With r2SCAN+rVV10, we obtain for the reaction W-O + HF → W-F + H-O of one molecule with one W-O bond in a-WO3 (at one 1.69 Å bond picked as typical, with the attacked W bonded to 6 O, and the leaving O to 1 W, in the product) (remark: a learned potential made the glass; its cells are open ones, with large voids; the attacked bond doesn't fully break) a q_Bader(attacked W) of 3.12 e, a net Bader charge on the departing O of -1.10 e, a Bader charge of the fluorine from the molecule of -0.60 e and an atoms-in-molecules (AIM) net charge of the transferred hydrogen of 0.66 e.